compound	symmetry	case	method	remark	result
amorphous Si₃N₄ surface with 4.3 NH₂ nm⁻² and 4.3 NH nm⁻²	-	full inhibitor layer of 1,2,4-triazole (bound by triazole + NH2* → C2H2N3* + NH3), 1.16 nm² cell, 3.4 molecules per nm²	optB88-vdW//r2SCAN+rVV10	r2SCAN+rVV10 missed its lab check on layers' densities and losses; one patch of a glass that a learned potential made; the slab has a lower form; this layer may not form	average ΔE of reaction per molecule -0.31 eV; reaction energy for reinstating the most weakly bound molecule in the layer -0.08 eV
Si(111), with one H on each top Si atom	-	band of the antisymmetric deformation of CH3 bonded to Si (6 modes per cell) at the reacting site after the step Si-H* + SiMe3(NMe2) → Si-SiMe3* + HNMe2, 1.2 nm² cell	PBEsol	not checked against measurements; the product may have lower forms; rough, from few k-points	per-cell infrared absorption intensity summed over x and y in the surface plane 47 km/mol
O₂ molecule at an interstitial site in amorphous InGaZnO with an In:Ga:Zn ratio of 2:3:1	-	charge -2, as a peroxide ion, with O bonded to Ga at 1.91 Å, and O bonded to Ga at 1.93 Å, In at 2.26 Å	r2SCAN	a learned potential made the glass	length of the O-O bond 1.468 Å; harmonic frequency of the defect's highest localized mode with the host clamped 904 1/cm; avg. Bader charge per atom of that O -0.71 e
In₂O₃ with an amorphous structure	-	In atom (bonded to 6 O at 2.11 to 2.31 Å) (the 3rd highest in coupling of 3 such), defect-free, quenched sample 3	HSE06 on r2SCAN geometries	such values missed their lab check, which had only other elements; a learned potential made the glass	¹¹⁵In NMR quadrupolar coupling parameter C_Q -137 MHz
BaTiO₃ perovskite with 2 H_i and 1 V_Ba per 8 f.u.	-	lowest arrangement found, stress-free, space group P1, pseudocubic axes a ≤ b ≤ c	PBEsol	the same calculation in PBEsol on the r2SCAN+rVV10 structure missed its lab check	electronic dielectric constant along a 5.95; high-frequency relative permittivity ε_∞ in the b direction 5.53; ε_∞ (E ∥ c) 5.47
clean Ge(001)-2x1 with its in-plane lattice constant changed by −3.0%	-	reaction Ge2H6(g) → GeH3* + GeH3* (dissociative adsorption; the two halves go to facing atoms of two dimer rows) at whichever two nearby dimer atoms give the lowest path (bare Ge and bare Ge), 2.41 nm² cell	transition-state theory on RPBE//r2SCAN+rVV10	r2SCAN+rVV10 missed its lab check on barriers	base-10 logarithm of the per-site rate (s⁻¹, per free site) of barrier crossing from the gas at 1 Torr and 300 °C -8.4; base-10 logarithm of the per-site rate (s⁻¹, per free site) of barrier crossing from the gas at 1 Torr and 400 °C -6.9; base-10 logarithm of the per-site rate (s⁻¹, per free site) of barrier crossing from the gas at 1 Torr and 500 °C -5.8
wurtzite AlN	-	vacancy–beryllium defect pair (V(Al)–Be(Al)), in the lowest form on its migration path	PBEsol	the pair may not be bound; a rival form or path lies close; not checked against measurements	lowest principal value of the defect elastic dipole, q = -4, Fermi energy at the valence-band maximum (expansion positive) -23.9 eV; middle principal elastic dipole moment at charge -4, Fermi level at VBM (sign convention: positive expands the crystal) 21.0 eV; highest principal component of the elastic dipole tensor, P_max (charge state -4, Fermi level at the valence band maximum, positive for expansion of the host) 21.8 eV
amorphous InGaZnO₄ with 6.9 OH groups/nm²	-	surface In atom (bonded to 4 O, and to Cl of the adsorbate; 1.4 Å below the adsorbate-free surface's top heavy atom) beside intact adsorbed InCl3, coverage 0.86 per nm²	PBEsol ΔSCF on r2SCAN+rVV10 geometries	its lab check passed, but had no case like this; one small patch, and a learned potential made the glass; the surface is metastable, as it has a lower form; partly dissociated, with a bond stretched by over 18%; its calibration, in a metal, may not carry over; a bond of the surface opens	In 3d5/2 XPS peak position on a binding-energy scale zeroed at the adsorbate-free surface's vacuum level and calibrated with one measured line 449.57 eV
gaseous TaF5⁺	-	doublet, cation of: tantalum pentafluoride	ωB97X-D3(BJ)	-	stockholder (Hirshfeld) charge on Ta 1.26 e; least positive fluorine partial atomic charge (Hirshfeld) -0.11 e; max. Hirshfeld charge on one F atom 0.18 e; Hirshfeld spin population on the Ta atom 0.01; lowest Hirshfeld spin population (N_α − N_β) on one F atom 0.00; highest fluorine atomic spin population (Hirshfeld) 0.98
baddeleyite-type HfO₂	-	interstitial boron atom (Bᵢ), in its lowest form at each charge	HSE06	not checked against measurements	ΔE_f (q = +3, E_F = E_VBM) at a hydrostatic volume change ΔV/V_0 = -1.5% 113 meV; ΔE_f (q = +3, E_F = E_VBM) at a hydrostatic volume change ΔV/V_0 = +1.5% -166 meV; formation energy at -2% (001) biaxial strain relative to the unstrained crystal, charge state +3, Fermi level at the valence band maximum -126 meV; formation energy at +2% (001) biaxial strain relative to the unstrained crystal, charge state +3, Fermi level at the valence band maximum -90 meV; formation energy change ΔE_form at the VBM for defect charge +3 (uniaxial stress ∥ [100], -1% strain) -87 meV; formation energy change ΔE_form at the VBM for defect charge +3 (uniaxial stress ∥ [100], +1% strain) 71 meV
TaN	P6̄m2	WC-type structure, in tension along [0001], other stresses relaxed	r2SCAN	past the first instability in r2SCAN	E_strain at tensile strain ε = 32.5% 1728.3 meV per atom; E_strain at tensile strain ε = 35% 1923.3 meV per atom; E_strain at tensile strain ε = 37.5% 2114.1 meV per atom
Pt(111) (clean surface)	-	inhibitor layer of 3-hexyne (bound by hexyne → C6H9* + ½ H2), 1.67 nm² cell	optB88-vdW//r2SCAN+rVV10	r2SCAN+rVV10 missed its lab check on layers' densities and losses	number of molecules per unit area at saturation (until sites run out or further molecules gain over 2.0 eV less than the first) 3.0 molecules per nm²
bare W(110)	-	reaction Mo(NMe2)4 → C8H23MoN4* + H* (by C-H scission; Mo(NMe2)4 = tetrakis(dimethylamido)molybdenum), 1.13 nm² cell	rev-vdW-DF2//r2SCAN+rVV10	r2SCAN+rVV10 missed its lab check on barriers; other bonds change too	apparent activation energy relative to the separated reactants -3.82 eV
Ti-substituted Pbca ZrO₂ (antipolar orthorhombic), Ti/(all cations) = 3.12%	-	stress-free, one quasi-random Zr31TiO64 cell	LDA	not checked against measurements	smallest of the three pseudocubic lattice parameters 4.975 Å; second-longest pseudocubic lattice parameter 5.022 Å; maximum pseudocubic lattice parameter 5.202 Å
vacant N site near the junction of Si₃N₄ with the (001) surface of Si	-	3.7 Å into the amorphous Si3N4 from interface 1, at a site bonded to 3 Si	HSE06	one site in one model; this method missed its lab check	unrelaxed charge transition level (0 → -1, initial-state geometry) with respect to the valence band top of Si 1.56 eV; relaxation energy after the vertical transition from charge 0 to -1 0.81 eV; unrelaxed charge transition level (-1 → 0, initial-state geometry) with respect to the valence band top of Si -0.09 eV; relaxation energy after the vertical transition from charge -1 to 0 0.84 eV; configuration coordinate displacement ΔQ for the 0/-1 transition 1.9 amu^½ Å
(Ca, Si)-codoped w-AlN with Ca on 8.33% and Si on 8.33% of cation sites	-	(0001) film at -1% biaxial strain, one quasi-random Al40Ca4Si4N48 cell, single domain	r2SCAN	not checked against measurements	piezoelectric modulus e33 1.27 C/m2; piezoelectric modulus e31 -0.56 C/m2; piezoelectric modulus e15 -0.43 C/m2; effective thin-film piezoelectric coefficient e31,f -0.96 C/m2
dissociation of SiH₃* into SiH₂* and H* on the Si-terminated TiSi(210) surface (lattice parameters b < c < a)	-	-	harmonic transition-state theory on rev-vdW-DF2	this method missed its lab check on barriers	base-10 logarithm of the forward reaction rate constant in s⁻¹ at 200 °C 11.3; base-10 logarithm of the forward reaction rate constant in s⁻¹ at 300 °C 11.6; base-10 logarithm of the forward reaction rate constant in s⁻¹ at 400 °C 11.9; log10 of the site-normalized backward rate constant in s⁻¹ at unit coverages, 300 °C 11.9
Hf-doped SrTiO₃ perovskite (1 Hf replacing Ti per 4 f.u.)	-	(001) film at +2% biaxial strain, space group P1, pseudocubic axes a ≤ b	LDA	the same calculation in PBEsol on the r2SCAN+rVV10 structure missed its lab check; for one orientation of the dopants	electronic dielectric constant along a 5.39; high-frequency relative permittivity ε_∞ in the b direction 5.38; ε_∞ (E ∥ c) 5.60
bare, unpassivated (001) surface of the C54 polymorph of TiSi₂	-	F atom (bonded to Ti of the surface; one of 3 alike) of reacted SF6 (split into F3S (on Si) and 3 × F (on Ti)), coverage 0.64 per nm²	r2SCAN on r2SCAN+rVV10 geometries	the thin slab distorts; the surface is metastable, as it has a lower form; other products may be lower	net Bader charge of the fluorine atom in the ground state -0.68 e; q_Bader(F) with the core hole (hole charge included) -0.01 e; Bader electrons gained by the adsorbate upon core-hole creation (overestimates the charge transfer) 0.46; range of initial-state F 1s core-level shifts among like atoms (max − min) 0.14 eV
third intermediate in the aqueous cleavage of the Si-Si bond of Si(OSiH3)3-SiH3 (a cluster model of silicon under its native oxide) by water	-	3 further explicit waters, in pure water, associative path; at this point: with the bond broken and a new group on the center	B3LYP-D4/C-PCM	-	silicon–silicon separation along the bond to the leaving group 4.112 Å
2H-WSe₂	-	vacancy–molybdenum defect pair (V(Se)–Mo(W)), 2H polytype, at the measured lattice, charge 0	r2SCAN	such values missed their lab check, which had only other elements	W 4f core-electron binding energy shift ΔCEBE referenced to defect-free bulk (initial-state model, mean of 2 atoms at a distance of 2.5 Å from the defect centre) 0.05 eV; Se 3d core-electron binding energy shift ΔCEBE referenced to defect-free bulk (initial-state model, mean of 2 atoms at a distance of 2.6 Å from the defect centre) -0.02 eV; initial-state ΔBE(Se 3d) vs. defect-free crystal (single atom at r = 2.8 Å from defect center) -0.11 eV; Se 3d core-electron binding energy shift ΔCEBE referenced to defect-free bulk (initial-state model, mean of 2 atoms at a distance of 3.4 Å from the defect centre) 0.01 eV; W 4f core-electron binding energy shift ΔCEBE referenced to defect-free bulk (initial-state model, mean of 2 atoms at a distance of 3.5 Å from the defect centre) 0.04 eV; Se 3d core-electron binding energy shift ΔCEBE referenced to defect-free bulk (initial-state model, mean of 2 atoms at a distance of 3.5 Å from the defect centre) 0.08 eV
gaseous Mo(cod)(CO)2⁻	-	doublet, anion of: dicarbonyl(1,5-cyclooctadiene)molybdenum	PBE0-D3(BJ)//ωB97X-D3(BJ)	-	ΔE_elec (quartet − doublet) 0.36 eV
star-C4 adsorbed on Al/Rh-terminated RhAl(110)	-	star-C4: three bare carbon atoms around a fourth	rev-vdW-DF2	this method missed its lab check	E_f (vs. CH₄(g), H₂(g)) 9.90 eV
hydroxylated anatase TiO₂ (001) surface, terminal OH density 4.7 nm⁻², following replacement of 4.7 OH nm⁻² by Br	-	1.28 nm² cell	r2SCAN+rVV10	-	Bader charge state (average net charge) of newly added Br attached to 1 Ti -0.49 e; mean Br-Ti bond length for added bromine bonded to 1 Ti 2.397 Å